Simulation summary

compound & space group & system & method & shortest distance between the two P atoms [Å] \\
\hline
orthorhombic B$_5$Mo$_9$P & Cmmm, no. 65 & close pair & r2SCAN & 2.333 \\
orthorhombic Al$_8$As$_2$N$_5$P & C222, no. 21 & far pair & PBE & 4.858 \\